DFT results

formula & method & remark & surface stress change Δτ [N/m] \\
\hline
Si-terminated 3C-SiC(111) surface fully covered with Cl, F and H in a 1:1:1 ratio (ε = −2%) & DFT (PBEsol) & counted from the hydrogen-terminated face & -0.581 \\